First-principles data

Q: What does HSE06 give for interstitial hydrogen in low-density amorphous InGaZnO4 (5.24 g/cm³) (EF at the CBM, referenced to ½H2) (remark: a learned potential made the glass; not checked against measurements)?
A: The site-to-site variation (standard deviation) of ΔHf for the defect with charge +1 is 0.24 eV and the site-to-site spread (1σ) in the formation energy of the -1 state with only the hydride counted for the -1 state is 0.29 eV.